First-principles data

Crystal & Space group & Case & lab value & Theory & Remark & Result \\
\hline
SnCl2O3S2 & P3121 & - & - & r2SCAN+D3(BJ) & - & computed smallest direct gap 1.074 eV \\
Au3In2 & P-3m1 & +1.6% biaxial strain in the (10-10) plane & - & r2SCAN & - & volume 21 Å³ per atom \\
AlSiSb & P3m1 & -3% biaxial strain in the (11-20) plane & - & PBEsol & - & volume 25 Å³ per atom \\
Li$_3$AgLu$_4$Se$_8$ & P-3m1, trigonal & - & - & r2SCAN & - & density 6.702 g/cm³; mean distance to the nearest neighbour 2.813 Å; lattice constant a 7.916 Å; lattice constant c 6.668 Å; mean distance from the Se site to its 6 nearest neighbours 2.829 Å \\
BaPbO2 & P4/mmm & on the lattice of BaCaO2 & - & r2SCAN & - & bulk modulus 120 GPa \\
HoSCl & Pmmn, orthorhombic & - & - & rev-vdW-DF2 & - & lattice constant a 4.015 Å; lattice constant b 5.327 Å; lattice constant c 7.340 Å; density 4.917 g/cm³; mean distance to the nearest neighbour 2.671 Å; shortest distance from Ho to its first shell of neighbours 2.653 Å \\
MoRh$_8$ & I4/mmm, tetragonal & (001) biaxial strain, ε$_∥$ = -3%, ε$_⊥$ = 0 & - & WC & - & density of states within about 0.2 eV of the Fermi level 0.953 states/eV per atom \\
NaYbSe$_2$ & P6$_3$/mmc, hexagonal & - & - & r2SCAN & 4f levels left out & hole mass (harmonic mean over directions) 0.460 m_e \\
VFeCoNi & Pmmm, orthorhombic & - & - & MVS & doubtful & density of states within about 0.2 eV of the Fermi level 0.446 states/eV per atom; mean Fermi velocity 3.345 10⁵ m/s; spin polarisation near the Fermi level -88.02 %; largest spin moment on one atom 2.439 μB \\
PtCu$_6$Al & P-6m2, hexagonal & at the lattice parameters of PtCu$_6$In & - & r2SCAN & doubtful & density of states within about 0.2 eV of the Fermi level 0.342 states/eV per atom \\
Pt2CuAl & P2/m & +2% uniaxial strain along [001] & - & MACE-MPA-0 (machine-learned potential) & - & volume 15 Å³ per atom \\
La$_3$RhSe$_2$ & I4/mmm, tetragonal & - & - & r2SCAN & - & density of states within about 0.2 eV of the Fermi level 0.722 states/eV per atom \\
cubic LaCoO3 & Pm-3m & - & LaCoO3 (phase not stated): saturation moment per atom = 0.14 μB (film, 10 K, epitaxially strained on LSAT(111)) & r2SCAN & doubtful & net magnetic moment 0.3 μB per atom \\
CaBi$_2$S$_4$ & R-3m, rhombohedral & - & - & LDA & - & mean electron effective mass 0.22 electron masses \\
CaCdAs & C2/m, monoclinic & - & - & HSE06 & - & computed smallest direct gap 1.740 eV; shear modulus (Hill average) 26.08 GPa; Young's modulus (Hill average) 66.17 GPa; Poisson's ratio (Hill average) 0.269; longitudinal speed of sound in a polycrystal 4.125 km/s; transverse speed of sound in a polycrystal 2.321 km/s \\
fcc Rn & - & face-centered cubic starting structure & - & r2SCAN+rVV10 & - & volume 63 Å³ per atom \\
Ti$_5$Ru$_3$ & P4/mmm, tetragonal & - & - & PBEsol & - & density of states within about 0.2 eV of the Fermi level 0.700 states/eV per atom; shear modulus (Hill average) 97.10 GPa; Young's modulus (Hill average) 249.2 GPa; elastic constant C11 376.4 GPa; elastic constant C12 102.0 GPa; elastic constant C13 115.5 GPa \\
Sc$_2$CuAlO$_5$ & P3m1, trigonal & - & - & LDA & doubtful: the gap is so narrow that the bands may be crossed or inverted & computed smallest direct gap 0.136 eV \\
V4ZnC2As & P-6m2 & -0.75% uniaxial strain along [11-20] & - & r2SCAN & - & lattice constant a 3.008 Å; lattice constant c 12.09 Å; density 6.479 g/cm³; mean distance to the nearest neighbour 2.171 Å; shortest distance from Zn to its first shell of neighbours 2.735 Å; longest distance from Zn to its first shell of neighbours 3.008 Å \\
AlCl2Br & C2/m & - & - & PBEsol+D3(BJ) & - & computed band gap 4.5 eV \\
Ga$_6$AsP$_5$ & C222, orthorhombic & uniaxial [010] strain of -1.6% & - & r2SCAN & - & lattice constant a 5.512 Å; lattice constant b 16.18 Å; lattice constant c 5.512 Å; density 4.378 g/cm³; mean distance to the nearest neighbour 2.362 Å; shortest distance from Ga to its first shell of neighbours 2.355 Å \\
TaFe$_4$Hg & F-43m, cubic & - & - & PBEsol & - & lowest optical phonon at the zone centre (negative if imaginary) 132.6 cm⁻¹ \\
body-centered cubic Sr & - & - & Sr (Fm-3m): bulk modulus = 12.2 GPa (compressibility) & PET-OMat-S (machine-learned potential) & - & bulk modulus 11 GPa \\
NbV$_4$Rh & F-43m, cubic & - & - & PBEsol & - & bulk modulus 206 GPa \\